Computed values

Task: estimate the transition-state theory on ωB97M-V//r2SCAN+rVV10 result for H2O adsorbed on a full inhibitor layer of acetic acid (bound by AcOH + OH* → C2H3O2* + H2O; 3.4 per nm²) on amorphous SiO2 with 4.1 OH per nm² (1.45 nm² cell) (remark: r2SCAN+rVV10 missed its lab check on layers' densities and losses; one patch of a glass that a learned potential made; the slab has a lower form).
Answer: activation energy of non-dissociative desorption at 250 °C (Arrhenius) 0.43 eV, lg(k_des/s⁻¹), molecular desorption, T = 150 °C 10.9, lg(k_des/s⁻¹), molecular desorption, T = 250 °C 11.9, lg(k_des/s⁻¹), molecular desorption, T = 350 °C 12.6 and lg(k_des/s⁻¹), molecular desorption, T = 450 °C 13.0

Task: estimate the transition-state theory on rev-vdW-DF2//r2SCAN+rVV10 result for HfCl4 adsorbed on a full inhibitor layer of benzotriazole (bound by benzotriazole + NH2* → C6H4N3* + NH3; 3.4 per nm²) on a-Si3N4 with an areal density of 4.3 per nm² for NH2 and 4.3 per nm² for NH (1.16 nm² cell) (remark: not checked against measurements; one patch of a glass that a learned potential made; the slab has a lower form; with estimated vibrations).
Answer: activation energy of non-dissociative desorption at 250 °C (Arrhenius) 0.40 eV, lg(k_des/s⁻¹), molecular desorption, T = 150 °C 11.7 and lg(k_des/s⁻¹), molecular desorption, T = 250 °C 12.6

Q: What does transition-state theory on rev-vdW-DF2//r2SCAN+rVV10 give for (tert-butylimido)tris(dimethylamido)tantalum adsorbed on a full inhibitor layer of butanethiol (bound by BuSH → C4H9* + S* + ½ H2; 2.7 per nm²) on bare W(110) (1.48 nm² cell) (remark: not checked against measurements; with estimated vibrations)?
A: The activation energy of non-dissociative desorption at 250 °C (Arrhenius) is 0.71 eV, the lg(k_des/s⁻¹), molecular desorption, T = 150 °C is 11.3 and the lg(k_des/s⁻¹), molecular desorption, T = 250 °C is 12.9.